Computed values

Compound & Symmetry & System & observed & Functional & Work function [eV] \\
\hline
(111) tetragonal FeTcTi$_2$ surface & P4/mmm, No. 123 & - & - & DFT-r2SCAN & 4.56 \\
(10$\bar{1}$2) hexagonal N$_4$YZr$_3$ surface & P6$_3$/mmc, No. 194 & - & - & DFT-r2SCAN & 2.99 \\
(40$\bar{4}$1) rhombohedral PtTe$_6$ surface & R$\bar{3}$, No. 148 & - & - & r2SCAN+rVV10 & 4.94 \\
Pd3Cu19Ag2Au12 & C2/m & (001) surface & - & DFT-r2SCAN & 4.72 \\
(001) orthorhombic Ge$_3$Hf$_2$Zr surface & Pnma, No. 62 & - & - & DFT-r2SCAN & 3.99 \\
(132) orthorhombic AuMg$_6$Rh$_5$ surface & Cmmm, No. 65 & - & - & DFT-r2SCAN & 4.27 \\
Ho2AlGe2 & Immm & (121) surface & - & DFT-r2SCAN & 3.58 \\
(0001) hexagonal Pd$_2$Sn$_3$ surface & P6$_3$/mmc, No. 194 & - & - & DFT-r2SCAN & 4.06 \\
(100) tetragonal RuTcV$_6$ surface & I4/mmm, No. 139 & - & - & DFT-r2SCAN & 4.70 \\
(104) tetragonal As$_2$MgNi$_2$ surface & I4/mmm, No. 139 & without spin polarization & - & DFT-r2SCAN & 4.55 \\
(201) monoclinic AsGaGe$_4$Ta$_3$ surface & C2, No. 5 & - & - & DFT-r2SCAN & 4.45 \\
Fe4Al3 & I4/mmm & (001) surface & - & DFT-r2SCAN & 3.89 \\
(110) cubic CoFeSb surface & F$\bar{4}$3m, No. 216 & - & - & DFT-r2SCAN & 4.44 \\
ZrNiSi2 & P4/nmm & (111) surface & - & DFT-r2SCAN & 4.38 \\
(100) orthorhombic HfNb$_2$Os$_2$Ta$_2$W$_{12}$ surface & Cmmm, No. 65 & - & - & DFT-r2SCAN & 3.00 \\
(10$\bar{1}$1) hcp Ag surface & - & - & Ag (phase not stated): work function = 4.26 eV (polycrystal, not well substantiated, photoelectric) & DFT-r2SCAN & 4.24 \\
(10$\bar{1}$1) trigonal La$_6$Rh$_5$ surface & P$\bar{3}$1c, No. 163 & - & - & DFT-r2SCAN & 2.70 \\
(10$\bar{1}$2) hexagonal C$_3$PtTa$_4$ surface & P6$_3$/mmc, No. 194 & - & - & DFT-r2SCAN & 3.77 \\
(150) orthorhombic CaCoSi$_2$ surface & Cmcm, No. 63 & without spin polarization & - & DFT-r2SCAN & 3.80 \\
(011) orthorhombic GeS$_2$Sc$_4$ surface & Cmcm, No. 63 & - & - & r2SCAN+rVV10 & 2.89 \\
(001) tetragonal Ba$_7$Hf$_4$Nb$_2$O$_{19}$ surface & I4/mmm, No. 139 & - & - & DFT-r2SCAN & 1.28 \\
(100) cubic B$_3$Co$_{10}$Mn surface & Fm$\bar{3}$m, No. 225 & - & - & DFT-r2SCAN & 4.36 \\
(130) orthorhombic CaO$_4$Ti$_2$ surface & Cmcm, No. 63 & - & - & DFT-r2SCAN & 1.61 \\
Y2Pd5Si2 & P4/mmm & (113) surface & - & DFT-r2SCAN & 4.02 \\
TiAuGa2 & P4/mmm & (212) surface & - & DFT-r2SCAN & 4.38 \\
Pt3CuAl & Cmcm & (001) surface & - & DFT-r2SCAN & 5.12 \\
(001) tetragonal Nb$_2$RhSe$_2$Ta$_4$ surface & I4/mmm, No. 139 & - & - & rev-vdW-DF2 & 4.03 \\
PtZn3 & P63/mmc & (0001) surface & - & DFT-r2SCAN & 4.65 \\
CsPd3 & R-3 & (0001) surface & - & DFT-r2SCAN & 1.82 \\
B2 PdBe & Pm-3m & (100) surface & - & DFT-r2SCAN & 4.40 \\
(118) tetragonal Ge$_8$Ni$_8$Y$_3$ surface & I4/mmm, No. 139 & without spin polarization & - & DFT-r2SCAN & 4.27 \\
HfZr2Ge & P42/n & (120) surface & - & DFT-r2SCAN & 3.67 \\